Computed values

| Formula | Symmetry | Functional | Result |
|---|---|---|---|
| La2CoCuGe4 | Amm2 | r²SCAN | log moment slope with log volume 6.19; hydrostatic bulk modulus 89.8 GPa |
| orthorhombic Zn2BaAs2 | No. 70 | r2SCAN+rVV10 | formation energy -0.79 eV/atom |